DFT results

compound & case & functional & remark & result \\
\hline
amorphous In-Ga-Zn-O (In:Ga:Zn = 3:1:2) & Zn atom (neighbours O at 1.88, 1.98 and 2.04 Å; nearest metal In at 2.95 Å; 2.06 Å from the defect) at an O vacancy (charge +1; the missing O was bonded to 1 In, 1 Ga and 2 Zn; nearest metals Ga at 2.0 Å, Zn at 2.1 Å, Zn at 2.3 Å, In at 2.6 Å and Ga at 3.3 Å) & LAK on r2SCAN geometries & a learned potential made the glass; this form is never the stable one in HSE06 & net s spin on the atom (in its PAW sphere) 0.039 electrons; net p spin on the atom (in its PAW sphere) 0.042 electrons; net d spin on the atom (in its PAW sphere) 0.003 electrons \\
InGaZnO$_{4}$ in the amorphous state & H atom (neighbours Ga at 1.56 Å (which has 3 O); nearest O at 2.45 and 2.49 Å) at an O vacancy holding two H (charge +1; as one H on metal and a hydroxyl; the missing O was bonded to 1 In and 2 Ga; nearest metals Ga at 2.0 Å, Ga at 2.2 Å, In at 2.3 Å, Zn at 2.9 Å and Zn at 3.0 Å) & DFT-r2SCAN & a learned potential made the glass; it may ionize in a larger cell; this form is never the stable one in HSE06 & net s spin on the atom (in its PAW sphere) 0.008 electrons \\
amorphous In-Ga-Zn-O (In:Ga:Zn = 5:1:6) & O atom (neighbours Zn at 2.03 Å (which has 4 O), Zn at 2.08 Å (4 O), In at 2.25 Å (5 O), In at 2.26 Å (6 O); 2.56 Å from the defect) at interstitial H (charge 0; as H on metal; nearest metals Zn at 1.7 Å, Zn at 2.0 Å, Zn at 2.5 Å, In at 2.6 Å and Zn at 3.0 Å) & LAK on r2SCAN geometries & a learned potential made the glass; the structure isn't a minimum in HSE06; this form is never the stable one in HSE06 & net s spin on the atom (in its PAW sphere) 0.003 electrons; net p spin on the atom (in its PAW sphere) 0.069 electrons \\
amorphous gallium zinc oxide with an atomic Ga:Zn ratio of 1:2 & O atom (neighbours Zn at 1.83 Å (which has 3 O), Zn at 1.87 Å (4 O), Zn at 1.90 Å (3 O); 3.05 Å from the defect) at an O vacancy (charge +1; the missing O was bonded to 1 Ga and 3 Zn; nearest metals Zn at 1.6 Å, Zn at 1.9 Å, Zn at 2.2 Å, Ga at 3.2 Å and Zn at 3.2 Å) & DFT-r2SCAN & a learned potential made the glass; this form is never the stable one in HSE06 & net s spin on the atom (in its PAW sphere) 0.008 electrons; net p spin on the atom (in its PAW sphere) 0.055 electrons \\
amorphous In-Ga-Zn-O (In:Ga:Zn = 2:1:1) & O atom (neighbours Zn at 1.94 Å (which has 4 O), Zn at 1.97 Å (4 O), In at 2.19 Å (5 O), In at 2.32 Å (6 O); 2.53 Å from the defect) at an O vacancy holding two H (charge +1; as two H on metals; the missing O was bonded to 1 In, 1 Ga and 2 Zn; nearest metals In at 1.8 Å, Zn at 2.2 Å, Zn at 2.2 Å, Ga at 2.3 Å and Zn at 3.5 Å) & DFT-r2SCAN & a learned potential made the glass; the structure isn't a minimum in HSE06; this form is never the stable one in HSE06 & net s spin on the atom (in its PAW sphere) 0.004 electrons; net p spin on the atom (in its PAW sphere) 0.126 electrons \\
amorphous In-Ga-Zn-O (In:Ga:Zn = 2:1:2) & In atom (neighbours O at 1.99, 2.02, 2.10 and 2.10 Å; nearest metal Zn at 3.17 Å; 3.18 Å from the defect) at interstitial H (charge 0; as H on metal; nearest metals Zn at 1.7 Å, Zn at 2.8 Å, Ga at 2.9 Å, In at 3.2 Å and In at 3.3 Å) & HSE06 on r2SCAN geometries & a learned potential made the glass; the structure isn't a minimum in HSE06; this form is never the stable one in HSE06 & net s spin on the atom (in its PAW sphere) -0.001 electrons; net p spin on the atom (in its PAW sphere) -0.001 electrons; net d spin on the atom (in its PAW sphere) 0.000 electrons \\
amorphous In-Ga-Zn oxide (In:Ga:Zn = 3:2:1) & In atom (neighbours O at 2.04, 2.07, 2.07 and 2.08 Å; nearest metal Ga at 3.34 Å; 4.24 Å from the defect) at an O vacancy holding one H (charge 0; as H on metal; the missing O was bonded to 3 In; nearest metals In at 2.0 Å, In at 2.3 Å, In at 2.5 Å, In at 3.0 Å and In at 3.5 Å) & HSE06 on r2SCAN geometries & a learned potential made the glass; it may ionize in a larger cell; this form is never the stable one in HSE06 & net s spin on the atom (in its PAW sphere) 0.002 electrons; net p spin on the atom (in its PAW sphere) 0.000 electrons; net d spin on the atom (in its PAW sphere) 0.000 electrons \\
amorphous gallium zinc oxide with an atomic Ga:Zn ratio of 1:5 & O atom (neighbours Ga at 1.85 Å (which has 4 O), Zn at 1.90 Å (3 O), Zn at 1.98 Å (4 O); 3.45 Å from the defect) at an O vacancy holding one H (charge 0; as H on metal; the missing O was bonded to 4 Zn; nearest metals Zn at 1.9 Å, Zn at 1.9 Å, Zn at 1.9 Å, Zn at 2.7 Å and Zn at 2.9 Å) & DFT-r2SCAN & a learned potential made the glass; it may ionize in a larger cell; this form is never the stable one in HSE06 & net s spin on the atom (in its PAW sphere) 0.007 electrons; net p spin on the atom (in its PAW sphere) 0.064 electrons \\
amorphous In-Ga-Zn-O (In:Ga:Zn = 1:3:6) & O atom (neighbours Ga at 1.80 Å (which has 4 O), Zn at 1.91 Å (4 O), Zn at 2.00 Å (4 O); 2.57 Å from the defect) at interstitial H (charge 0; as H on metal; nearest metals Zn at 1.7 Å, Zn at 1.7 Å, Ga at 2.5 Å, Zn at 2.9 Å and In at 3.4 Å) & LAK on r2SCAN geometries & a learned potential made the glass; the structure isn't a minimum in HSE06; this form is never the stable one in HSE06 & net s spin on the atom (in its PAW sphere) 0.002 electrons; net p spin on the atom (in its PAW sphere) 0.080 electrons \\
amorphous In-Ga-Zn-O (In:Ga:Zn = 1:2:1) & H atom (neighbours In at 1.79 Å (which has 5 O), Ga at 2.02 Å (5 O), Zn at 2.04 Å (4 O); nearest O at 2.37 and 2.41 Å) at an O vacancy holding one H (charge 0; as H on metal; the missing O was bonded to 1 In and 2 Ga; nearest metals In at 1.5 Å, Ga at 1.8 Å, Zn at 2.3 Å, Ga at 2.8 Å and Zn at 3.7 Å) & HSE06 on r2SCAN geometries & a learned potential made the glass; this form is never the stable one in HSE06 & net s spin on the atom (in its PAW sphere) 0.005 electrons \\
amorphous In-Ga-Zn-O (In:Ga:Zn = 1:1:2) & In atom (neighbours O at 2.09, 2.16, 2.16, 2.31 and 2.57 Å; nearest metal Ga at 3.18 Å; 2.05 Å from the defect) with the most spin in its sphere at an O vacancy holding one H (charge 0; as H on metal; the missing O was bonded to 1 In, 1 Ga and 2 Zn; nearest metals In at 2.0 Å, In at 2.0 Å, Zn at 2.1 Å, Ga at 2.6 Å and Zn at 3.3 Å) & DFT-r2SCAN & a learned potential made the glass; it may ionize in a larger cell; this form is never the stable one in HSE06 & net s spin on the atom (in its PAW sphere) 0.064 electrons; net p spin on the atom (in its PAW sphere) 0.038 electrons; net d spin on the atom (in its PAW sphere) 0.009 electrons \\
amorphous In-Ga oxide (In:Ga = 1:2) & Ga atom (neighbours O at 1.82, 1.86 and 1.95 Å; H at 1.58 Å; nearest metal Ga at 2.91 Å; 1.58 Å from the defect) at an O vacancy holding one H (charge 0; as H on metal; the missing O was bonded to 2 Ga; nearest metals Ga at 1.6 Å, Ga at 1.9 Å, Ga at 2.6 Å, In at 3.2 Å and Ga at 3.5 Å) & HSE06 on r2SCAN geometries & a learned potential made the glass; it may ionize in a larger cell; this form is never the stable one in HSE06 & net s spin on the atom (in its PAW sphere) -0.008 electrons; net p spin on the atom (in its PAW sphere) 0.009 electrons; net d spin on the atom (in its PAW sphere) 0.017 electrons \\